First-principles data

Q: What does r²SCAN give for Y8IrGa2 (space group #12)?
A: The lightness (L*) is 77, the CIELAB a* is 2, the yellowness (b*) is 5 and the C* is 5.

Task: estimate the r²SCAN result for Ti6MnTe2 (space group #189).
Answer: reflectivity (450 nm) 51 %, reflectivity (550 nm) 51 %, reflectivity (633 nm) 56 % and reflectivity (650 nm) 57 %

Q: What does r²SCAN give for Ca6TaO8 (space group #225)?
A: The number of electrons in occupied 5d states per Ta atom is 2.7, the centre of gravity of the occupied Ta 5d states with respect to the Fermi energy is -6.95 eV, the number of electrons in occupied 2p states per O atom is 5.3 and the centre of gravity of the occupied O 2p states with respect to the Fermi energy is -6.24 eV.

Q: What does r2SCAN+U+rVV10 give for K2InTiCl6 (space group #2)?
A: The volume is 28.5 Å3/atom.

Task: estimate the r²SCAN result for hcp Er.
Answer: intraband plasma frequency 3.44 eV, Fermi-surface rms average of vF 4.11 ×10⁵ m/s, ρ0 × λ 17.4 ×10⁻¹⁶ Ω m², minimum plasma frequency 3.21 eV, max. plasma freq. 3.87 eV and product of bulk resistivity and mean free path (ρ0λ) along the optimal axis 14.6 ×10⁻¹⁶ Ω m²

Task: estimate the r²SCAN result for Ta3Nb2Pt (space group #123).
Answer: density of states at the Fermi level with spin-orbit coupling 0.78 per eV per atom and E_coh (SOC) 6.98 eV atom⁻¹

Task: estimate the r²SCAN result for YFe4Al (space group #216).
Answer: μ_Y -0.31 μB, μ_Fe 2.64 μB and μ_Al -0.16 μB

Task: estimate the r2SCAN+rVV10 result for Rb2CeScSe4 (space group #10).
Answer: net magnetization 0.12 μ_B/atom